DFT results

Fm-3m AcH2(111) on P63mc CdSe(10-10) / r2SCAN+rVV10 with HSE06 band edges (remark: this method failed a lab check: a barrier's change between two metals on one substrate) / electron barrier: -0.315 eV / hole barrier: 1.77 eV
PtTe/PtS₂ monolayer contact / r2SCAN+rVV10 with HSE06 band edges (remark: this method failed a lab check: a barrier's change between two contacts, against spectra) / electron barrier: 0.860 eV / hole barrier: 1.79 eV
Ru(10-10)/MoSSe monolayer (S side down) contact / r2SCAN+rVV10 with HSE06 band edges (remark: this method failed a lab check: a barrier's change between two contacts, against spectra) / electron barrier: 0.651 eV / hole barrier: 1.30 eV
ZrSi/Si(001) stack, with segregated Te / r2SCAN with HSE06 band edges (remark: this method failed a lab check: a barrier's change on adding atoms) / electron barrier: 0.367 eV / hole barrier: 0.752 eV